First-principles data

| formula | symmetry | system | method | result |
|---|---|---|---|---|
| GeTiO4 | Cmmm | - | r2SCAN | volume 9.9 Å³ per atom |
| intermetallic MnFe2Ni3 | C2/m | [100] axis strained uniaxially by -3% | LDA | magnetic moment 1.41 μB per atom |
| Au2CoGaF7 (gold cobalt gallium fluoride) | Imma | - | r2SCAN | largest spin moment on one atom 2.800 μB |
| GeIn2S2Te2 | Imm2 | - | PBE | volume 29.8 Å³ per atom |